First-principles data

## bare Cu(100), ordered monolayer of the thiol C2H6S (R-SH → RS* + ½ H2, R = ethyl), 3.94 molecules per nm², 1 per cell
optB88-vdW on rev-vdW-DF2 geometries results
remark: this kind of calculation missed its lab check; without the metal adatoms that real thiolates bind; such changes were mostly too negative; noisy by about 0.05 eV
coating-induced work function change: -1.77 eV

## pristine m-WO3(001), ordered monolayer of the carboxylic acid C19H38O2 (R-COOH → RCOO* + H*, R = octadecyl, H* on a surface anion), 3.69 molecules per nm², 2 per cell
BEEF-vdW on rev-vdW-DF2 geometries results
remark: this kind of calculation missed its lab check; such changes were mostly too negative; protons moved, so the layer isn't quite the equation's product
coating-induced work function change Δφ from the vacuum level shift under flat-band conditions: -1.90 eV

## pristine m-HfO2(-111), ordered monolayer of the alcohol C4H10O (R-OH → RO* + H*, R = butyl, H* on a surface anion), 4.58 molecules per nm², 2 per cell
BEEF-vdW on rev-vdW-DF2 geometries results
remark: this kind of calculation missed its lab check; such changes were mostly too negative; protons moved, so the layer isn't quite the equation's product
coating-induced work function change Δφ from the vacuum level shift under flat-band conditions: -1.47 eV

## clean α-Al2O3(0001) surface, ordered monolayer of the carboxylic acid C9H18O2 (R-COOH → RCOO* + H*, R = octyl, H* on a surface anion), 5.11 molecules per nm², 1 per cell
r²SCAN+rVV10 on rev-vdW-DF2 geometries results
remark: this kind of calculation missed its lab check; such changes were mostly too negative
coating-induced work function change Δφ from the vacuum level shift under flat-band conditions: -0.38 eV

## bare rutile TiO2(110), ordered monolayer of the thiol C18H38S (R-SH → RS* + H*, R = octadecyl, H* on a surface anion), 5.23 molecules per nm², 2 per cell
r²SCAN+rVV10 on rev-vdW-DF2 geometries results
remark: this kind of calculation missed its lab check; sensitive to the slab's thickness; such changes were mostly too negative; not every molecule is bonded to the surface; protons moved, so the layer isn't quite the equation's product
coating-induced work function change Δφ from the vacuum level shift under flat-band conditions: -0.86 eV

## clean Mo(110), ordered monolayer of the phosphonic acid C10H6F17O3P (R-PO(OH)2 → RPO3* + H2, R = 1H,1H,2H,2H-perfluorodecyl), 3.58 molecules per nm², 1 per cell
r²SCAN+rVV10 on rev-vdW-DF2 geometries results
remark: this kind of calculation missed its lab check; such changes were mostly too negative
coating-induced work function change: -0.18 eV

## bare Ru(0001), ordered monolayer of the phosphonic acid C8H19O3P (R-PO(OH)2 → RPO3* + H2, R = octyl), 4.54 molecules per nm², 2 per cell
rev-vdW-DF2 results
remark: this kind of calculation missed its lab check; such changes were mostly too negative
coating-induced work function change: -1.22 eV

## Si(100)-(2×1), with one H on each dimer atom, ordered monolayer of the alkene C8H3F5 (Si-H* + R-CH=CH2 → Si-CH2CH2R*, R = pentafluorophenyl), 3.38 molecules per nm², 2 per cell
rev-vdW-DF2 results
remark: this kind of calculation missed its lab check; such changes were mostly too negative
coating-induced work function change Δφ from the vacuum level shift under flat-band conditions: 0.87 eV